Computed values

| Compound | Functional | Remark | Q = E_f + E_m along [1-10] (E_f = 0 if no defect must form) [eV] | Q = E_f + E_m along [11-2] (E_f = 0 if no defect must form) [eV] | Activation energy difference relative to bulk diffusion, along the easiest direction [eV] | Q_gb,min − Q_bulk + E_seg [eV] |
|---|---|---|---|---|---|---|
| Al diffusion along the Σ3 (111)[1-10] symmetric tilt grain boundary in fcc Cu | RPBE | the same calculation in r2SCAN missed its lab check | 1.64 | 1.64 | 0.01 | 0.01 |